First-principles data

GaN(101̄0) (one OH per top Ga, one H per top N) after HF adsorption of 4.1 nm⁻², reaction HF(g) → HF(surface, split or whole), 0.99 nm² surface cell
functional: HSE06//r²SCAN+rVV10
remark: not checked against measurements; a rebuilt layer, which a real surface needn't reach
coverage-averaged reaction energy, 0 → this coverage: -1.00 eV
mean reaction energy between 2.0 nm⁻² and this coverage: -1.19 eV

Si₀.₅Ge₀.₅(100)-p(2×2) buckled dimers + 13.1 O/nm² (adsorbed on the bare surface), reaction 1/2 O2(g) → O(surface), 1.23 nm² surface cell
functional: HSE06//r²SCAN+rVV10
remark: r2SCAN+rVV10 missed its lab check on metals; a rebuilt layer, which a real surface needn't reach; one random arrangement of the alloy
coverage-averaged reaction energy, 0 → this coverage: -4.02 eV
mean reaction energy between 9.8 nm⁻² and this coverage: -4.04 eV

initially bare m-WO₃(001) at an oxygen replacement density of 1.8 nm⁻², with 2 Cl taking the place of each O, reaction O(surface) + 2 HCl(g) → 2 Cl(surface) + H2O(g), 1.08 nm² surface cell
functional: RPBE//r²SCAN+rVV10
remark: not checked against measurements
coverage-averaged reaction energy, 0 → this coverage: 0.38 eV
mean reaction energy between 0.9 nm⁻² and this coverage: 0.18 eV

S-covered Ag(111) at a coverage of 6.9 S atoms/nm², starting from the clean surface, reaction S(g) → S(surface), 0.86 nm² surface cell
functional: r²SCAN+rVV10
remark: this method missed its lab check; a rebuilt layer, which a real surface needn't reach
coverage-averaged reaction energy, 0 → this coverage: -3.77 eV

hydroxylated monoclinic ZrO₂(001), with 7.5 bridging OH per nm², after replacing 5.6 OH per nm² by F, reaction OH(surface) + 1/2 F2(g) → F(surface) + 1/2 O2(g) + 1/2 H2(g), 1.07 nm² surface cell
functional: rev-vdW-DF2//r²SCAN+rVV10
remark: not checked against measurements
coverage-averaged reaction energy, 0 → this coverage: -0.68 eV

NH₂/H-terminated AlN(101̄0) (NH₂ on every top Al, H on every top N) with 4.3 NH₂ nm⁻² exchanged for Br, reaction NH2(surface) + HBr(g) → Br(surface) + NH3(g), 0.93 nm² surface cell
functional: r²SCAN+rVV10
remark: not checked against measurements
coverage-averaged reaction energy, 0 → this coverage: -0.86 eV
mean reaction energy between 2.2 nm⁻² and this coverage: -0.78 eV

N-covered W(110) at a coverage of 10.6 N atoms/nm², starting from the clean surface, reaction N(g) → N(surface), 0.85 nm² surface cell
functional: r²SCAN+rVV10
remark: this method missed its lab check; a rebuilt layer, which a real surface needn't reach
coverage-averaged reaction energy, 0 → this coverage: -6.52 eV

anatase TiO₂(001) fluorinated with 4.7 terminal F nm⁻², with 0.8 O nm⁻² each exchanged for 2 F, reaction O(surface) + F2(g) → 2 F(surface) + 1/2 O2(g), 1.28 nm² surface cell
functional: RPBE//r²SCAN+rVV10
remark: not checked against measurements; a rebuilt layer, which a real surface needn't reach
coverage-averaged reaction energy, 0 → this coverage: -3.88 eV

diamond(100)-(2×1), with one H on each dimer atom, after replacing 11.9 H per nm² by F, reaction H(surface) + 1/2 F2(g) → F(surface) + 1/2 H2(g), 1.01 nm² surface cell
functional: RPBE//r²SCAN+rVV10
remark: r2SCAN+rVV10 missed its lab check on metals
coverage-averaged reaction energy, 0 → this coverage: -1.59 eV

InP(110) + 1.4 I/nm² (adsorbed on the bare surface), reaction HI(g) → I(surface) + 1/2 H2(g), 1.47 nm² surface cell
functional: HSE06//r²SCAN+rVV10
remark: r2SCAN+rVV10 missed its lab check on metals
coverage-averaged reaction energy, 0 → this coverage: -0.85 eV

amorphous Al₂O₃ with 14.4 S-for-O substitutions per nm² on its originally clean surface, reaction O(surface) + 1/2 S2(g) → S(surface) + 1/2 O2(g), 1.11 nm² surface cell
functional: rev-vdW-DF2//r²SCAN+rVV10
remark: not checked against measurements; a rebuilt layer, which a real surface needn't reach; one patch of a glass that a learned potential made; the slab may be too thin
coverage-averaged reaction energy, 0 → this coverage: 2.41 eV

pristine rutile GeO₂(110) after substitution of 2 Cl for each of 2.8 O/nm², reaction O(surface) + 2 HCl(g) → 2 Cl(surface) + H2O(g), 1.07 nm² surface cell
functional: rev-vdW-DF2//r²SCAN+rVV10
remark: not checked against measurements; sensitive to the slab's thickness
coverage-averaged reaction energy, 0 → this coverage: -0.95 eV
mean reaction energy between 1.9 nm⁻² and this coverage: -0.70 eV